Computed values

crystal & symmetry & case & method & remark & result \\
\hline
TiSe5 & Cmcm & at 300 K & r2SCAN+rVV10 & metallic, and in good metals electrons carry most of the heat; the lattice part leaves out scattering by electrons, so may be too high & a-axis lattice thermal conductivity of a single 100 nm grain 6.0 W/(m K); b-axis κph within one 100 nm crystallite 0.51 W/(m K); κL along c in a single 100 nm grain 2.3 W/(m K) \\
Mg3Nb6O11 & P-3m1 & holes & r2SCAN with spin–orbit coupling & The undoped crystal's own electrons and holes change the coefficient by 10 μV/K or more up to 10¹⁹ per cm³ at 600 K and up to 10²⁰ at 900 K, and the second set's often at heavier doping and lower temperature too. Those values, of which some even have their sign reversed, hang on the gap, and on giving electrons and holes the same relaxation time. r2SCAN usually makes a gap too narrow. HSE06 gives these bands a gap of 1.20 eV & thermoelectric power (TEP) at 300 K with doping of 1e+18 per cubic centimetre 608 uV/K; thermoelectric power (TEP) at 300 K with doping of 1e+19 per cubic centimetre 412 uV/K; thermoelectric power (TEP) at 300 K with doping of 1e+20 per cubic centimetre 230 uV/K; thermoelectric power (TEP) at 300 K with doping of 1e+21 per cubic centimetre 96 uV/K \\
rock-salt strontium selenide & - & free carriers (electrons) & HSE06 with spin–orbit coupling & - & thermoelectric power (TEP) at 600 K with doping of 1e+18 per cubic centimetre -576 uV/K; thermoelectric power (TEP) at 600 K with doping of 1e+19 per cubic centimetre -379 uV/K; thermoelectric power (TEP) at 600 K with doping of 1e+20 per cubic centimetre -191 uV/K; thermoelectric power (TEP) at 600 K with doping of 1e+21 per cubic centimetre -57 uV/K \\
MnGaSe3 & Cmc21 & - & r2SCAN+rVV10 & - & average self-force constant of Mn 112 N/m; average self-force constant of Ga 153 N/m; average self-force constant of Se 110 N/m \\